compound & symmetry & system & method & mean isomer shift against CaSnO3 or SnO2 [mm/s] \\
\hline
SbSe$_{3}$Sn$_{4}$ & I4/mmm & Sn-119 Mossbauer data & r2SCAN+rVV10 & 3.33 \\